Simulation summary

With r2SCAN+rVV10, we obtain for tetragonal Cu2MoSe4 in I-42m a heat of formation of -0.39 eV atom⁻¹.

Calculations on tetragonal GaSb in I-4m2 with r²SCAN yield a heat of formation of 0.07 eV atom⁻¹. Experimentally, GaSb (F-43m) has a formation enthalpy of -41.8 kJ/mol (298 K).